Simulation summary

When the gas-phase ligand exchange SnCl2 + In(CH3)3 → Sn(CH3)Cl + In(CH3)2Cl is calculated with r2SCAN-D4//ωB97X-D3(BJ) (remark: not checked against measurements), the Δ_rH(298 K) is -6.0 kJ/mol.
We ran r2SCAN+rVV10 on a ferroelectric Pca2_1 HfO2(111) film sandwiched between Ru(0001) electrodes under short-circuit conditions (6 cation planes thick, hcp Ru strained to fit the film, abrupt single-domain model, polarization counted from cubic fluorite, with 1/2 O added and 1/2 H added for each outermost cation at its top interface, polarized toward the top interface) (remark: the same calculation in HSE06 missed its lab check) and found that its electron injection barrier at the electrode from which the polarization points away is 2.16 eV, its Φ_n (P pointing toward the interface) is 2.39 eV, its hole SBH at the interface on the tail side of the polarization vector is 2.81 eV and its hole barrier Φ_h at the interface with positive bound polarization charge is 2.58 eV.
When gas-phase ligand exchange between InF3 and Al(N(CH3)2)3 to form In(N(CH3)2)F2 and Al(N(CH3)2)2F is calculated with r2SCAN-D4//ωB97X-D3(BJ) (remark: not checked against measurements), the Δ_rH(298 K) is -73.6 kJ/mol.
When an ordered monolayer of the phosphonic acid C8H19O3P (R-PO(OH)2 → RPO3* + H2, R = octyl) on clean rhodium (111) surface (molecules packed at 4.02 per nm², 1 to a cell) is calculated with optB88-vdW on rev-vdW-DF2 geometries (remark: not checked against measurements; noisy by about 0.05 eV), the bare-surface work function Φ_0 is 5.46 eV.
We ran r2SCAN+rVV10 on the band of the antisymmetric C-H stretch of CH3 bonded to In (4 modes per cell) at the reacting site after the step InMe3 → InMe2* + Me* on O/Ru(0001) at θ = 1/4 ML, hcp hollow sites, (2×2) (1.0 nm² per periodic cell) (remark: such values missed their lab check in r2SCAN+rVV10; the product may have lower forms) and found that its ν̃_harm of the band's lowest-wavenumber component is 3112 cm^-1 and its position of the band's highest-lying mode in the harmonic approximation is 3136 cm^-1.
We ran ωB97X-D3(BJ) (ωB97X-V for some structures) on an intermediate of the gas-phase ligand exchange MoBr4 + Al(CH3)3 → Mo(CH3)Br3 + Al(CH3)2Br (triplet, with both the old and the new bonds) and found that its entropy difference ΔS vs. free reactants (298 K, 1 bar) is -183.0 J/(mol K).
We ran r2SCAN + defect scattering theory on interstitial N next to a vacancy of Al in Al6Re (Cmcm) (vacancy on the 8f Al site, in a hole beside the vacant site) (remark: not checked against measurements; only the initial slope, as a whole at.% may add far less; only metastable, as the same atoms are lower as a pair) and found that its Δρ_0,avg/c in the dilute limit is 90.7 μΩ cm per at.%, its dρ_0,a/dc (c → 0) is 140 μΩ cm per at.%, its residual resistivity increase per at.% of defects along [010], dilute limit is 65.9 μΩ cm per at.% and its dilute-limit defect resistivity per at.% for current along c is 66.6 μΩ cm per at.%.
When a Ga atom (bonded to O and 2 C, and to O of the surface) of intact adsorbed GaMe2(OiPr) on α-cristobalite SiO2 (101) with silanol number α_OH = 4.9 nm⁻² (single silanols) (adsorbate coverage of 0.61 per nm²) is calculated with HSE06 ΔSCF on r2SCAN+rVV10 geometries (remark: its lab check passed, but had no case like this; its calibration, in a metal, may not carry over), the Ga 2p3/2 binding energy (referenced to the vacuum level of the adsorbate-free surface, calibrated to one measured line) is 1123.09 eV.